Calculated properties

| crystal | space group | case | theory | remark | result |
|---|---|---|---|---|---|
| orthorhombic ordered Zr₀.₇₅Hf₀.₂₅O₂ | Pmm2 | +1.5% [100]/[010] shear strain | rev-vdW-DF2 | - | electron effective mass m* 0.81 m_e |
| tetragonal Ba₅SrLa₂Sn₈ | I4/mmm | - | DFT (LDA) | - | theoretical bandgap 0.00 eV |
| orthorhombic CsAuHgO₂ | Cmme | - | DFT-HSE06 | - | theoretical minimum direct band gap 1.992 eV |
| GdVO4 | I41/amd | +0.5% uniaxial strain along [110] | DFT-r2SCAN | doubtful | directional harmonic mean hole mass ⟨1/mh*⟩⁻¹ 7.380 m_e |
| trigonal CuGa₂S₄ | P3̄m1 | - | r²SCAN+rVV10 | - | bulk modulus B 45 GPa |
| monoclinic ordered Zr₀.₂₅Ti₀.₇₅O₂ | Pm | - | DFT-HSE06 | - | theoretical minimum direct band gap 4.258 eV |
| orthorhombic Co₃Pd₂Ni | Imma | - | PET-OMat-S (machine-learned potential) | doubtful: it relaxed to a cell whose proportions differ from the given one's by over 8% | enthalpy of formation 0.06 eV per atom |
| cubic V₂Ti₂O₇ | Fd3̄m | - | BLYP | - | maximum local spin moment 1.922 μB |
| orthorhombic BaSrGa₂H₁₀ | Imm2 | - | DFT-PBEsol | - | atomic volume 12.3 Å^3/atom |
| α-Sr₂VO₄ | I4/mmm | - | OFR2 | - | mean density of states in a window of roughly ±0.2 eV centred on EF 0.314 states/eV per atom; spin polarization around the Fermi energy 85.16 %; maximum local spin moment 0.859 μB |
| FeIr4Mg3 | P4/mmm | - | DFT (LDA) | - | net magnetization 0.36 μB per atom |
| tetragonal AgCu₂SnSe₄ | I4̄2m | - | DFT (LDA) | doubtful: it includes the strain energy of another functional's geometry | enthalpy of formation -0.08 eV per atom |
| triclinic C₁₂H₂₄P₂Te₂ | P1̄ | - | PET-OMAD-S+D3(BJ) (machine-learned potential) | - | enthalpy of formation -0.06 eV per atom |
| NiAg2Mn2O6 | R3 | - | DFT-HSE06 | doubtful: it includes the strain energy of another functional's geometry | enthalpy of formation -1.20 eV per atom |
| triclinic Y₃In₃Se₂S₄ | P1 | - | PBE0 | - | theoretical bandgap 1.86 eV |
| trigonal TiNb₃S₄Se₄ | P3m1 | P = 3 GPa | r²SCAN+D3(BJ)-ATM | - | atomic volume 19.9 Å^3/atom |
| rhombohedral Co₂In₃MnS₈ | R3̄m | - | DFT-HSE06 | - | maximum local spin moment 4.232 μB |
| orthorhombic CaLaAgS₂Se | Cmcm | - | DFT-PBEsol | - | enthalpy of formation -1.57 eV per atom |
| CsRbO8BrCl | R3m | - | SCAN | - | theoretical bandgap 4.24 eV |
| hexagonal KNbSe₂ | P6₃/mmc | - | optB88-vdW | - | bulk modulus B 60 GPa |
| rhombohedral RuGaCl₆ | R3̄ | ε_biax = +3% in the (0001) plane, all other strains zero | DFT-r2SCAN | - | maximum local spin moment 0.771 μB; energy difference ΔE with respect to the unstrained lattice 9.461 meV atom⁻¹; mean in-plane stress σ∥ (positive = tensile) 2.213 GPa |
| Sc4SbTe3 | P2/c | - | DFT-r2SCAN | doubtful: it includes the strain energy of another functional's geometry | enthalpy of formation -1.25 eV per atom |
| Ti2Nb3Ru5 | P4/mmm | at 10 GPa | r²SCAN+SOC | - | mean density of states in a window of roughly ±0.2 eV centred on EF 0.836 states/eV per atom |
| tetragonal VAl₂ | I4/mmm | - | WC | not the ground state | net magnetization 0.21 μB per atom |